DFT results

When Al2IrV in Fm-3m is calculated with r²SCAN, the DOS near EF (about ±0.4 eV) is 0.460 states/eV per atom, the spin polarisation of the electronic states near the Fermi level is 50.53 % and the maximum local spin moment is 2.388 μ_B.

We ran PET-MAD-S 1.6 (machine-learned potential) on antimony-site silicon in Hf2CSb in R-3m (substituted fraction x = 1/7) and found that its ΔE_sub is 0.29 eV.

We ran LDA on a (001)-oriented beta-KBH4 surface (film 16.3 angstroms in thickness) and found that its E_surf is 0.18 J/m2.

When CdSiN2 in I-42d is calculated with PET-OMAD-S (machine-learned potential), the enthalpy of formation is -0.69 eV/atom.

We ran GGA-PBEsol on nitrogen-site carbon (next to 4 Sc and 2 Y) in InSc6YN8 in C2/m (substituted fraction x = 1/16) (remark: doubtful) and found that its ΔE_sub is 4.11 eV.

We ran HISS on In3Hg2Ag3Te8 in P-4 and found that its calculated band gap Eg is 1.03 eV.

We ran r²SCAN on MgMnIn4Se3S5 in Cm and found that its maximum local spin moment is 4.383 μ_B.

We ran r²SCAN on the (100) surface of Mg2ZnS2Se in Cmc21 (17.9 Å film) and found that its electron affinity χ is 2.79 eV.